DFT (r2SCAN) predicts that Sr3Ir2O7 [P2/c] has a shear modulus of 53 GPa and a Young's modulus of 143 GPa.
r2SCAN+rVV10 predicts that AgAlGe₂Se₄ [P2₁/c, no. 14] has a shear modulus of 16 GPa and a Young's modulus of 42 GPa.
r2SCAN+U predicts that V3(PO4)2 [Cmce] has a shear modulus of 87 GPa and a Young's modulus of 218 GPa.
DFT (r2SCAN) predicts that TiMoGa₆ [I4₁/amd, no. 141] has a shear modulus of 93 GPa and a Young's modulus of 226 GPa.
DFT (r2SCAN) gives Heusler Ru₂TaGa [Fm-3m, no. 225] a shear modulus of 137 GPa and a Young's modulus of 350 GPa.
DFT (r2SCAN) predicts that NaLi₅Co₈Al₁₀ [P4mm, no. 99] has a shear modulus of 30 GPa and a Young's modulus of 69 GPa.
r2SCAN+rVV10 predicts that Na₄(BH₄)₃Br [I-42m, no. 121] has a shear modulus of 14 GPa and a Young's modulus of 36 GPa.
DFT (r2SCAN) gives Li3Nb2VO6 [Cmcm] a shear modulus of 115 GPa and a Young's modulus of 280 GPa.
r2SCAN+U gives TlAl₇Cr₇GeSb₈O₄₈ [Cmm2, no. 35] a shear modulus of 111 GPa and a Young's modulus of 288 GPa.
DFT (r2SCAN) gives CuAu-ordered CuInS₂ a shear modulus of 27 GPa and a Young's modulus of 73 GPa.
DFT (r2SCAN) predicts that La₄Y₂Cu₃P₃O₆ [Cmc2₁, no. 36] has a shear modulus of 61 GPa and a Young's modulus of 156 GPa.
DFT (r2SCAN) gives Na₂CaMg(PO₄)₂ [P2₁/c, no. 14] a shear modulus of 51 GPa and a Young's modulus of 130 GPa.